DFT results

am-Ga2O3, Ga atom (bonded to 5 O; 3.39 Å from the defect) at an O vacancy holding one H (charge +1; as H on metal; the missing O was bonded to 3 Ga; nearest metals Ga at 1.9 Å, Ga at 2.2 Å, Ga at 2.3 Å, Ga at 3.3 Å and Ga at 3.7 Å) by r2SCAN (remark: not checked against measurements; a learned potential made the glass; without the cell's charged background, about 0.2 eV higher per unit of positive charge; with the core hole its sign may differ) → initial-state chemical shift of the Ga 1s binding energy from its mean in the defect-free film 0.22 eV, change in the atom's initial-state Ga 1s binding energy on introducing the defect -0.08 eV
low-density a-InGaZnO4 (ρ = 4.75 g/cm³), Ga atom (bonded to 4 O; 3.21 Å from the defect) at an O vacancy holding one H (charge +1; as H on metal; the missing O was bonded to 2 In and 1 Ga; nearest metals Ga at 1.7 Å, In at 2.0 Å, In at 2.4 Å, Ga at 3.3 Å and Zn at 3.8 Å) by r2SCAN (remark: not checked against measurements; a learned potential made the glass; without the cell's charged background, about 0.2 eV higher per unit of positive charge; with the core hole its sign may differ) → initial-state chemical shift of the Ga 1s binding energy from its mean in the defect-free film -0.04 eV, change in the atom's initial-state Ga 1s binding energy on introducing the defect 0.08 eV
amorphous indium gallium oxide with an atomic In:Ga ratio of 2:1, Ga atom (bonded to 4 O; 2.15 Å from the defect) at an O vacancy holding one H (charge -1; as H on metal; the missing O was bonded to 2 In and 1 Ga; nearest metals In at 1.4 Å, In at 1.9 Å, Ga at 2.2 Å, In at 3.4 Å and In at 3.4 Å) by r2SCAN (remark: not checked against measurements; a learned potential made the glass; metals trap two of the electrons, and in HSE06 such forms are almost never as stable as charge +1; without the cell's charged background, about 0.2 eV higher per unit of positive charge; with the core hole its sign may differ) → initial-state chemical shift of the Ga 1s binding energy from its mean in the defect-free film -0.03 eV, change in the atom's initial-state Ga 1s binding energy on introducing the defect 0.32 eV
In-Ga-Zn oxide (amorphous, 4:1:1 metal atomic ratio), Ga atom (bonded to 4 O; 3.82 Å from the defect) at an O vacancy (charge +2; the missing O was bonded to 3 In and 1 Ga; nearest metals In at 2.2 Å, In at 2.3 Å, In at 2.4 Å, Ga at 2.4 Å and In at 3.1 Å) by r2SCAN (remark: not checked against measurements; a learned potential made the glass; without the cell's charged background, about 0.2 eV higher per unit of positive charge; with the core hole its sign may differ) → initial-state chemical shift of the Ga 1s binding energy from its mean in the defect-free film 0.34 eV, change in the atom's initial-state Ga 1s binding energy on introducing the defect 0.45 eV
amorphous Ga-Zn oxide (Ga:Zn = 2:1), Ga atom (with a share of the trapped electrons; neighbours O at 1.88, 1.90 and 1.95 Å; nearest metal Ga at 2.40 Å; 2.98 Å from the defect) at an O vacancy holding one H (charge -1; as H on metal; the missing O was bonded to 3 Ga; nearest metals Ga at 1.9 Å, Ga at 1.9 Å, Ga at 2.3 Å, Zn at 3.2 Å and Ga at 3.3 Å) by r2SCAN (remark: not checked against measurements; a learned potential made the glass; metals trap two of the electrons, and in HSE06 such forms are almost never as stable as charge +1; without the cell's charged background, about 0.2 eV higher per unit of positive charge; with the core hole its sign may differ) → initial-state chemical shift of the Ga 1s binding energy from its mean in the defect-free film -0.13 eV, change in the atom's initial-state Ga 1s binding energy on introducing the defect -0.15 eV
In-Ga-Zn oxide (amorphous, 3:1:1 metal atomic ratio), Ga atom (bonded to 5 O; 3.62 Å from the defect) at an O vacancy (charge +2; the missing O was bonded to 3 In; nearest metals In at 2.6 Å, In at 2.6 Å, In at 2.7 Å, In at 3.1 Å and In at 3.5 Å) by r2SCAN (remark: not checked against measurements; a learned potential made the glass; without the cell's charged background, about 0.2 eV higher per unit of positive charge; with the core hole its sign may differ) → initial-state chemical shift of the Ga 1s binding energy from its mean in the defect-free film -0.18 eV, change in the atom's initial-state Ga 1s binding energy on introducing the defect 0.08 eV
amorphous indium gallium oxide with an atomic In:Ga ratio of 1:2, Ga atom (bonded to 4 O; to 5 O without the defect; 3.83 Å from the defect) at interstitial H (charge -1; as a hydroxyl; nearest metals Ga at 2.5 Å, In at 2.6 Å, Ga at 2.7 Å, In at 2.7 Å and In at 3.5 Å) by r2SCAN (remark: not checked against measurements; a learned potential made the glass; metals trap two of the electrons, and in HSE06 such forms are almost never as stable as charge +1; includes a lasting rearrangement of the glass; without the cell's charged background, about 0.2 eV higher per unit of positive charge; with the core hole its sign may differ) → initial-state chemical shift of the Ga 1s binding energy from its mean in the defect-free film -0.03 eV, change in the atom's initial-state Ga 1s binding energy on introducing the defect -0.14 eV
In-Ga-Zn oxide (amorphous, 2:1:1 metal atomic ratio), Ga atom (bonded to 6 O; 3.97 Å from the defect) at an O vacancy holding two H (charge 0; as two H on metals; the missing O was bonded to 4 In; nearest metals In at 1.9 Å, In at 2.4 Å, In at 2.6 Å, In at 3.5 Å and In at 3.6 Å) by r2SCAN (remark: not checked against measurements; a learned potential made the glass; includes a lasting rearrangement of the glass; with the core hole its sign may differ) → initial-state chemical shift of the Ga 1s binding energy from its mean in the defect-free film 0.14 eV, change in the atom's initial-state Ga 1s binding energy on introducing the defect 0.27 eV
amorphous Ga-Zn oxide (Ga:Zn = 1:1), Ga atom (neighbours O at 1.84, 1.86, 1.89 and 1.97 Å; nearest metal Zn at 3.02 Å; 2.04 Å from the defect) at an O vacancy (charge +2; the missing O was bonded to 2 Ga and 1 Zn; nearest metals Ga at 1.9 Å, Ga at 2.0 Å, Zn at 2.2 Å, Zn at 3.1 Å and Ga at 3.2 Å) by r2SCAN (remark: not checked against measurements; a learned potential made the glass; without the cell's charged background, about 0.2 eV higher per unit of positive charge; with the core hole its sign may differ) → initial-state chemical shift of the Ga 1s binding energy from its mean in the defect-free film 0.83 eV, change in the atom's initial-state Ga 1s binding energy on introducing the defect 0.92 eV
In-Ga-Zn oxide (amorphous, 1:4:1 metal atomic ratio), Ga atom (bonded to 4 O; 3.90 Å from the defect) (the higher in shift of 2 such) at an O vacancy holding one H (charge -1; as H on metal; the missing O was bonded to 3 Ga; nearest metals Ga at 1.5 Å, Ga at 1.6 Å, Ga at 2.1 Å, Ga at 2.7 Å and Ga at 3.4 Å) by r2SCAN (remark: not checked against measurements; a learned potential made the glass; metals trap two of the electrons, and in HSE06 such forms are almost never as stable as charge +1; without the cell's charged background, about 0.2 eV higher per unit of positive charge; with the core hole its sign may differ) → initial-state chemical shift of the Ga 1s binding energy from its mean in the defect-free film 0.09 eV, change in the atom's initial-state Ga 1s binding energy on introducing the defect 0.08 eV
In-Ga-Zn oxide (amorphous, 2:1:3 metal atomic ratio), Ga atom (bonded to 4 O; 3.61 Å from the defect) at an O vacancy holding two H (charge 0; as two H on metals; the missing O was bonded to 1 In and 2 Zn; nearest metals Zn at 2.2 Å, In at 2.2 Å, Zn at 2.4 Å, In at 2.9 Å and Zn at 3.2 Å) by r2SCAN (remark: not checked against measurements; a learned potential made the glass; with the core hole its sign may differ) → initial-state chemical shift of the Ga 1s binding energy from its mean in the defect-free film -0.13 eV, change in the atom's initial-state Ga 1s binding energy on introducing the defect 0.17 eV
In-Ga-Zn oxide (amorphous, 4:2:3 metal atomic ratio), Ga atom (bonded to 5 O; 3.96 Å from the defect) at an O vacancy (charge +2; the missing O was bonded to 4 In; nearest metals In at 2.3 Å, In at 2.3 Å, In at 2.6 Å, In at 2.6 Å and In at 3.3 Å) by r2SCAN (remark: not checked against measurements; a learned potential made the glass; without the cell's charged background, about 0.2 eV higher per unit of positive charge; with the core hole its sign may differ) → initial-state chemical shift of the Ga 1s binding energy from its mean in the defect-free film 0.01 eV, change in the atom's initial-state Ga 1s binding energy on introducing the defect 0.16 eV